First-principles data

We ran PBEsol on r2SCAN geometries on dissolved Mo in hafnium carbide (HfC) in Fm-3m (chemical potentials bounded by the elemental phases or spontaneous vacancy formation, competing compounds not considered) (remark: not checked against measurements) and found that its Hf-rich equilibrium activation enthalpy of interstitial diffusion, with its most stable site as the zero of energy is 9.42 eV and its C-rich equilibrium activation enthalpy of interstitial diffusion, with its most stable site as the zero of energy is 10.64 eV.

When dissolved Ta in Nb4N3 in I4/mmm (chemical potentials bounded by the elemental phases or spontaneous vacancy formation, competing compounds not considered) is calculated with PBEsol on r2SCAN geometries (remark: not checked against measurements), the Nb-rich equilibrium activation enthalpy of interstitial diffusion, with its most stable site as the zero of energy is 8.59 eV and the N-rich equilibrium activation enthalpy of interstitial diffusion, with its most stable site as the zero of energy is 10.62 eV.

When dissolved Zn in molybdenum monocarbide (MoC) in P-6m2 (chemical potentials bounded by the elemental phases or spontaneous vacancy formation, competing compounds not considered) is calculated with r²SCAN (remark: not checked against measurements), the Mo-rich equilibrium activation enthalpy of interstitial diffusion, with its most stable site as the zero of energy is 4.55 eV and the C-rich equilibrium activation enthalpy of interstitial diffusion, with its most stable site as the zero of energy is 4.98 eV.

We ran r²SCAN on dissolved Sb in diniobium nitride (Nb2N) in P-31m (chemical potentials bounded by the elemental phases or spontaneous vacancy formation, competing compounds not considered) (remark: not checked against measurements; a lower, disordered structure isn't counted; this route is in doubt) and found that its Nb-rich equilibrium activation enthalpy of interstitial diffusion, with its most stable site as the zero of energy is 5.03 eV and its N-rich equilibrium activation enthalpy of interstitial diffusion, with its most stable site as the zero of energy is 6.61 eV.

When dissolved Fe in ZrSi2 in Cmcm (rich limits set by the pure elements or spontaneous vacancies, ignoring other compounds) is calculated with RPBE on r2SCAN geometries (remark: not checked against measurements), the Zr-rich equilibrium activation enthalpy of interstitial diffusion, with its most stable site as the zero of energy is 3.70 eV and the Si-rich equilibrium activation enthalpy of interstitial diffusion, with its most stable site as the zero of energy is 3.70 eV.

We ran RPBE on r2SCAN geometries on dissolved Cd in TaN in P-62m (rich limits set by the pure elements or spontaneous vacancies, ignoring other compounds) (remark: not checked against measurements; may not be converged with the cell's size; this route is in doubt) and found that its Ta-rich equilibrium activation enthalpy of interstitial diffusion, with its most stable site as the zero of energy is 9.58 eV and its N-rich equilibrium activation enthalpy of interstitial diffusion, with its most stable site as the zero of energy is 11.54 eV.

When dissolved Mg in WN in Pm-3m (rich limits set by the pure elements or spontaneous vacancies, ignoring other compounds) is calculated with r²SCAN (remark: not checked against measurements; this route is in doubt), the W-rich equilibrium activation enthalpy of interstitial diffusion, with its most stable site as the zero of energy is 7.66 eV and the N-rich equilibrium activation enthalpy of interstitial diffusion, with its most stable site as the zero of energy is 7.66 eV.

When dissolved In in TiSi2 in Cmcm (rich limits set by the pure elements or spontaneous vacancies, ignoring other compounds) is calculated with PBEsol on r2SCAN geometries (remark: not checked against measurements; a lower, disordered structure isn't counted; this route is in doubt), the Ti-rich equilibrium activation enthalpy of interstitial diffusion, with its most stable site as the zero of energy is 7.48 eV and the Si-rich equilibrium activation enthalpy of interstitial diffusion, with its most stable site as the zero of energy is 6.47 eV.

When dissolved Au in trimolybdenum silicide (Mo3Si) in Pm-3n (chemical potentials bounded by the elemental phases or spontaneous vacancy formation, competing compounds not considered) is calculated with PBEsol on r2SCAN geometries (remark: not checked against measurements), the Mo-rich equilibrium activation enthalpy of interstitial diffusion, with its most stable site as the zero of energy is 8.22 eV and the Si-rich equilibrium activation enthalpy of interstitial diffusion, with its most stable site as the zero of energy is 6.74 eV.

When dissolved Au in W2C in P-31m (rich limits set by the pure elements or spontaneous vacancies, ignoring other compounds) is calculated with PBEsol on r2SCAN geometries (remark: not checked against measurements), the W-rich equilibrium activation enthalpy of interstitial diffusion, with its most stable site as the zero of energy is 4.73 eV and the C-rich equilibrium activation enthalpy of interstitial diffusion, with its most stable site as the zero of energy is 4.84 eV.

When dissolved Rh in W in Pm-3n is calculated with r²SCAN (remark: this method missed its lab check), the activation energy for interstitial diffusion at equilibrium, referenced to the most stable site is 7.27 eV.

When dissolved Cd in titanium diboride (TiB2) in P6/mmm (chemical potentials bounded by the elemental phases or spontaneous vacancy formation, competing compounds not considered) is calculated with r²SCAN (remark: not checked against measurements; may not be converged with the cell's size; this route is in doubt), the Ti-rich equilibrium activation enthalpy of interstitial diffusion, with its most stable site as the zero of energy is 9.12 eV and the B-rich equilibrium activation enthalpy of interstitial diffusion, with its most stable site as the zero of energy is 12.28 eV.

We ran optB86b-vdW on r2SCAN geometries on dissolved Be in TiSi in Pnma (rich limits set by the pure elements or spontaneous vacancies, ignoring other compounds) (remark: not checked against measurements) and found that its Ti-rich equilibrium activation enthalpy of interstitial diffusion, with its most stable site as the zero of energy is 4.77 eV and its Si-rich equilibrium activation enthalpy of interstitial diffusion, with its most stable site as the zero of energy is 3.22 eV.

When dissolved Pt in Ni3Si in Pm-3m (rich limits set by the pure elements or spontaneous vacancies, ignoring other compounds) is calculated with RPBE on r2SCAN geometries (remark: not checked against measurements), the Ni-rich equilibrium activation enthalpy of interstitial diffusion, with its most stable site as the zero of energy is 4.21 eV and the Si-rich equilibrium activation enthalpy of interstitial diffusion, with its most stable site as the zero of energy is 4.78 eV.

When dissolved Sb in ruthenium monosilicide (RuSi) in Pm-3m (chemical potentials bounded by the elemental phases or spontaneous vacancy formation, competing compounds not considered) is calculated with RPBE on r2SCAN geometries (remark: not checked against measurements), the Ru-rich equilibrium activation enthalpy of interstitial diffusion, with its most stable site as the zero of energy is 8.39 eV and the Si-rich equilibrium activation enthalpy of interstitial diffusion, with its most stable site as the zero of energy is 7.92 eV.

We ran PBEsol on r2SCAN geometries on dissolved Pd in niobium nitride (NbN) in P-6m2 (chemical potentials bounded by the elemental phases or spontaneous vacancy formation, competing compounds not considered) (remark: not checked against measurements) and found that its Nb-rich equilibrium activation enthalpy of interstitial diffusion, with its most stable site as the zero of energy is 9.21 eV and its N-rich equilibrium activation enthalpy of interstitial diffusion, with its most stable site as the zero of energy is 11.87 eV.